Calculated properties

* gaseous Nb(NMe2)4, name: tetrakis(dimethylamido)niobium: PBE0-D3(BJ)//ωB97X-D3(BJ) (remark: not checked against measurements) vertical ionization energy 5.61 eV, adiabatic IP 4.85 eV
* gaseous AlF(OH), name: fluoro(hydroxo)aluminium: B2GP-PLYP-D3(BJ)//ωB97X-D3(BJ) (remark: not checked against measurements) vertical ionization energy 8.84 eV, adiabatic IP 7.91 eV, vertical electron affinity 1.32 eV, electron affinity E(optimized neutral) − E(optimized anion) 1.57 eV, vertical electron detachment energy of the anion 1.86 eV
* gaseous COF2, name: carbonyl fluoride: PBE0-D3(BJ)//ωB97X-D3(BJ) vertical ionization energy 13.40 eV, adiabatic IP 12.72 eV
* gaseous Rh(MeCp)(CO), name: carbonyl(methylcyclopentadienyl)rhodium: PBE0-D3(BJ)//ωB97X-D3(BJ) (remark: not checked against measurements; a ground state's spin is unsure) vertical ionization energy 6.76 eV, adiabatic IP 6.60 eV, vertical electron affinity 1.06 eV, electron affinity E(optimized neutral) − E(optimized anion) 1.42 eV
* gaseous Zn(nBu), name: butylzinc: B2GP-PLYP-D3(BJ)//ωB97X-D3(BJ) (remark: not checked against measurements) vertical ionization energy 6.89 eV, adiabatic IP 6.74 eV, vertical electron affinity 0.64 eV, electron affinity E(optimized neutral) − E(optimized anion) 0.74 eV, vertical electron detachment energy of the anion 0.81 eV
* gaseous C6H5F, name: fluorobenzene: PBE0-D3(BJ)//ωB97X-D3(BJ) vertical ionization energy 9.23 eV, adiabatic IP 8.98 eV
* gaseous WI3, name: tungsten triiodide: ωB97M-V//ωB97X-D3(BJ) (remark: not checked against measurements) vertical ionization energy 7.89 eV, electron affinity E(optimized neutral) − E(optimized anion) 2.49 eV
* gaseous AlMe2(iPr), name: isopropyldimethylaluminium: ωB97M-V//ωB97X-D3(BJ) vertical ionization energy 8.85 eV, adiabatic IP 7.90 eV
* gaseous Si(NCO)2, name: bis(isocyanato)silicon: B2GP-PLYP-D3(BJ)//ωB97X-D3(BJ) (remark: not checked against measurements) vertical ionization energy 9.55 eV, adiabatic IP 9.03 eV, vertical electron affinity 0.93 eV, electron affinity E(optimized neutral) − E(optimized anion) 1.23 eV, vertical electron detachment energy of the anion 1.47 eV
* gaseous SiH2(OEt), name: ethoxodihydridosilicon: ωB97M-V//ωB97X-D3(BJ) (remark: not checked against measurements) vertical ionization energy 7.85 eV, adiabatic IP 6.77 eV, vertical electron affinity 0.61 eV, electron affinity E(optimized neutral) − E(optimized anion) 1.39 eV, vertical electron detachment energy of the anion 2.06 eV
* gaseous AlMe(vinyl), name: methyl(vinyl)aluminium: B2GP-PLYP-D3(BJ)//ωB97X-D3(BJ) (remark: not checked against measurements) vertical ionization energy 7.03 eV, adiabatic IP 6.16 eV, vertical electron affinity 0.54 eV, electron affinity E(optimized neutral) − E(optimized anion) 0.93 eV, vertical electron detachment energy of the anion 1.19 eV
* gaseous CF2ClCF2Cl, name: 1,2-dichlorotetrafluoroethane: B2GP-PLYP-D3(BJ)//ωB97X-D3(BJ) vertical ionization energy 12.26 eV
* gaseous Sc(vinyl)Cl2, name: dichloro(vinyl)scandium: CCSD(T)//ωB97X-D3(BJ) (remark: not checked against measurements) vertical ionization energy 10.27 eV, adiabatic ionisation energy to the rearranged cation 9.18 eV, vertical electron affinity 0.79 eV, adiabatic electron affinity (rearranged anion) 1.13 eV, vertical detachment energy (VDE) of the structurally rearranged anion 1.57 eV
* gaseous Re(OH), name: hydroxorhenium: CCSD(T)//ωB97X-D3(BJ) (remark: not checked against measurements) vertical ionization energy 7.81 eV, adiabatic IP 7.78 eV, vertical electron affinity 0.63 eV, electron affinity E(optimized neutral) − E(optimized anion) 0.87 eV, vertical electron detachment energy of the anion 1.18 eV
* gaseous CFClBr, name: bromochlorofluoromethyl radical: PBE0-D3(BJ)//ωB97X-D3(BJ) (remark: not checked against measurements) vertical ionization energy 9.07 eV, vertical electron affinity 0.69 eV, electron affinity E(optimized neutral) − E(optimized anion) 2.02 eV, vertical electron detachment energy of the anion 3.28 eV
* gaseous IrMeF2, name: difluoro(methyl)iridium: ωB97M-V//ωB97X-D3(BJ) (remark: not checked against measurements) vertical ionization energy 9.92 eV, adiabatic IP 9.85 eV, vertical electron affinity 1.88 eV, electron affinity E(optimized neutral) − E(optimized anion) 2.24 eV, vertical electron detachment energy of the anion 2.46 eV
* gaseous Ag(allyl), name: (allyl)silver: r2SCAN-D4//ωB97X-D3(BJ) (remark: not checked against measurements) vertical ionization energy 7.47 eV, adiabatic IP 7.09 eV, vertical electron affinity 0.76 eV, electron affinity E(optimized neutral) − E(optimized anion) 0.88 eV, vertical electron detachment energy of the anion 0.89 eV
* gaseous CrOCl3, name: trichlorooxochromium: ωB97M-V//ωB97X-D3(BJ) (remark: not checked against measurements; unsure, as CCSD(T) disagrees; the double hybrid and the other functionals disagree) vertical ionization energy 10.63 eV, adiabatic IP 10.34 eV, vertical electron detachment energy of the anion 5.06 eV
* gaseous GaHCl2, name: dichlorohydridogallium: PBE0-D3(BJ)//ωB97X-D3(BJ) vertical ionization energy 11.32 eV
* gaseous ZnH(SiH3), name: hydrido(silyl)zinc: B2GP-PLYP-D3(BJ)//ωB97X-D3(BJ) (remark: not checked against measurements) vertical ionization energy 9.52 eV, adiabatic IP 8.95 eV, electron affinity E(optimized neutral) − E(optimized anion) -0.02 eV, vertical electron detachment energy of the anion 0.64 eV
* gaseous ZrCl3(OSiH3), name: trichloro(siloxo)zirconium: CCSD(T)//ωB97X-D3(BJ) (remark: not checked against measurements) vertical ionization energy 11.75 eV, adiabatic IP 10.98 eV, vertical electron affinity 0.40 eV, electron affinity E(optimized neutral) − E(optimized anion) 1.22 eV, vertical electron detachment energy of the anion 2.09 eV
* gaseous CF2ClBr, name: bromochlorodifluoromethane: ωB97M-V//ωB97X-D3(BJ) vertical ionization energy 11.32 eV, adiabatic IP 10.97 eV
* gaseous AlF(OH)2, name: fluorodihydroxoaluminium: r2SCAN-D4//ωB97X-D3(BJ) (remark: not checked against measurements) vertical ionization energy 11.58 eV, adiabatic IP 10.98 eV, electron affinity E(optimized neutral) − E(optimized anion) 0.42 eV, vertical electron detachment energy of the anion 1.39 eV
* gaseous AlH(AsH3), name: (arsine)hydridoaluminium: CCSD(T)//ωB97X-D3(BJ) (remark: not checked against measurements; the neutral has a lower form) vertical ionization energy 7.48 eV, adiabatic IP 7.06 eV, vertical electron affinity 0.24 eV, adiabatic electron affinity (rearranged anion) 2.20 eV
* gaseous SnMe3Cl, name: chlorotrimethyltin: CCSD(T)//ωB97X-D3(BJ) (remark: not checked against measurements) vertical ionization energy 10.05 eV, adiabatic IP 9.22 eV, electron affinity E(optimized neutral) − E(optimized anion) 0.12 eV, vertical electron detachment energy of the anion 1.88 eV
* gaseous Zn(nPr), name: propylzinc: ωB97M-V//ωB97X-D3(BJ) (remark: not checked against measurements) vertical ionization energy 6.96 eV, adiabatic IP 6.85 eV, vertical electron affinity 0.69 eV, electron affinity E(optimized neutral) − E(optimized anion) 0.82 eV, vertical electron detachment energy of the anion 0.88 eV
* gaseous BMe(OMe)2, name: dimethoxy(methyl)borane: ωB97M-V//ωB97X-D3(BJ) (remark: not checked against measurements) vertical ionization energy 10.47 eV, adiabatic IP 9.93 eV
* gaseous AsCl2(NHtBu), name: (tert-butylamino)dichloroarsine: r2SCAN-D4//ωB97X-D3(BJ) (remark: not checked against measurements) vertical ionization energy 8.99 eV, electron affinity E(optimized neutral) − E(optimized anion) 1.43 eV, vertical electron detachment energy of the anion 2.87 eV
* gaseous AlH(OH), name: hydrido(hydroxo)aluminium: B2GP-PLYP-D3(BJ)//ωB97X-D3(BJ) (remark: not checked against measurements) vertical ionization energy 7.90 eV, adiabatic IP 7.04 eV, vertical electron affinity 0.69 eV, electron affinity E(optimized neutral) − E(optimized anion) 0.94 eV, vertical electron detachment energy of the anion 1.34 eV
* gaseous AlH2(NMe2), name: (dimethylamido)dihydridoaluminium: ωB97M-V//ωB97X-D3(BJ) vertical ionization energy 8.54 eV
* gaseous AlMe2(SMe), name: (methanethiolato)dimethylaluminium: PBE0-D3(BJ)//ωB97X-D3(BJ) (remark: not checked against measurements) vertical ionization energy 8.92 eV, adiabatic IP 8.45 eV, electron affinity E(optimized neutral) − E(optimized anion) 0.22 eV, vertical electron detachment energy of the anion 1.06 eV
* gaseous Zr(OEt)2, name: diethoxozirconium: ωB97M-V//ωB97X-D3(BJ) (remark: not checked against measurements; a ground state's spin is unsure; spin-contaminated) vertical ionization energy 5.86 eV, adiabatic IP 5.67 eV, vertical electron affinity 0.25 eV, electron affinity E(optimized neutral) − E(optimized anion) 0.63 eV